DFT results

Within DFT-r2SCAN, Y<sub>2</sub>RhSn<sub>4</sub> (space group Amm2) is found to have a d<sub>NN</sub>(Rh–Sn) of 2.53 angstrom, a NN Sn–Sn separation of 2.92 angstrom and a d<sub>NN</sub>(Y–Sn) of 3.20 angstrom.
Ta<sub>2</sub>V<sub>3</sub>Co (space group R-3m) was studied in DFT-r2SCAN, where its d<sub>NN</sub>(V–Co) equals 2.48 angstrom, its NN V–V separation equals 2.48 angstrom and its d<sub>NN</sub>(Ta–V) equals 2.89 angstrom.
Within DFT-r2SCAN, Hf<sub>4</sub>SnAsN<sub>2</sub> (space group P-6m2) is found to have a d<sub>NN</sub>(Hf–N) of 2.27 angstrom, a d<sub>NN</sub>(Hf–As) of 2.69 angstrom and a d<sub>NN</sub>(Hf–Sn) of 3.02 angstrom.
Within DFT-r2SCAN, Ca<sub>2</sub>MnPd<sub>7</sub>P<sub>3</sub> (space group I-4m2) is found to have a d<sub>NN</sub>(Pd–P) of 2.30 angstrom, a d<sub>NN</sub>(Mn–Pd) of 2.78 angstrom, a NN Pd–Pd separation of 2.78 angstrom and a d<sub>NN</sub>(Ca–P) of 3.04 angstrom.
NH<sub>4</sub>AlF<sub>4</sub> (space group P4<sub>2</sub>/mbc) was studied in r2SCAN+rVV10, where its d<sub>NN</sub>(N–H) equals 1.03 angstrom and its d<sub>NN</sub>(Al–F) equals 1.77 angstrom.
Ra<sub>2</sub>Mg<sub>3</sub>H<sub>10</sub> (space group C2/m) was studied in DFT-r2SCAN, where its d<sub>NN</sub>(Mg–H) equals 1.89 angstrom and its d<sub>NN</sub>(Ra–H) equals 2.71 angstrom.
Within r2SCAN+rVV10, PuHIBr (space group R3m) is found to have a d<sub>NN</sub>(Pu–H) of 2.31 angstrom, a d<sub>NN</sub>(Pu–Br) of 2.99 angstrom and a d<sub>NN</sub>(H–I) of 3.15 angstrom.
Within r2SCAN+rVV10, K<sub>2</sub>Tb<sub>2</sub>ZrS<sub>6</sub> (space group C2/m) is found to have a d<sub>NN</sub>(Zr–S) of 2.59 angstrom, a d<sub>NN</sub>(Tb–S) of 2.74 angstrom and a d<sub>NN</sub>(K–S) of 3.15 angstrom.
Within r2SCAN+rVV10, C<sub>12</sub>H<sub>12</sub>O<sub>6</sub>P<sub>2</sub>Pb (space group C2/c) is found to have a d<sub>NN</sub>(H–O) of 1.02 angstrom, a d<sub>NN</sub>(H–C) of 1.08 angstrom, a NN C–C separation of 1.39 angstrom, a d<sub>NN</sub>(P–O) of 1.51 angstrom and a d<sub>NN</sub>(Pb–O) of 2.54 angstrom.
CaMg<sub>14</sub>Ti (space group Pm) was studied in DFT-r2SCAN, where its NN Mg–Mg separation equals 3.05 angstrom, its d<sub>NN</sub>(Mg–Ti) equals 3.07 angstrom and its d<sub>NN</sub>(Ca–Ti) equals 3.13 angstrom.
Within r2SCAN+rVV10, Tc(CO)<sub>3</sub>(OH)·H<sub>2</sub>O (space group I-4) is found to have a d<sub>NN</sub>(H–O) of 0.97 angstrom, a d<sub>NN</sub>(C–O) of 1.15 angstrom and a d<sub>NN</sub>(Tc–C) of 1.88 angstrom.
Ca2AuTe (space group Cmcm) was studied in r2SCAN+rVV10, where its NN Au–Au separation equals 2.85 angstrom and its d<sub>NN</sub>(Ca–Te) equals 3.05 angstrom.
Within DFT-r2SCAN, Ca2Pd4GaSn3 (space group P-4m2) is found to have a d<sub>NN</sub>(Pd–Ga) of 2.62 angstrom, a d<sub>NN</sub>(Pd–Sn) of 2.62 angstrom and a d<sub>NN</sub>(Ca–Pd) of 3.38 angstrom.
BiGaAl2O6 (space group C2/c) was studied in DFT-r2SCAN, where its d<sub>NN</sub>(Al–O) equals 1.80 angstrom, its d<sub>NN</sub>(Ga–O) equals 1.81 angstrom and its d<sub>NN</sub>(Bi–O) equals 2.37 angstrom.
Within DFT-r2SCAN, Rb<sub>3</sub>CePu<sub>2</sub>O<sub>9</sub> (space group Cm) is found to have a d<sub>NN</sub>(Pu–O) of 1.92 angstrom, a d<sub>NN</sub>(Ce–O) of 2.12 angstrom and a d<sub>NN</sub>(Rb–O) of 3.00 angstrom.
Within DFT-r2SCAN, SrRhIrP2 (space group P3221) is found to have a d<sub>NN</sub>(Ir–P) of 2.28 angstrom, a d<sub>NN</sub>(Rh–P) of 2.32 angstrom and a d<sub>NN</sub>(Sr–P) of 3.08 angstrom.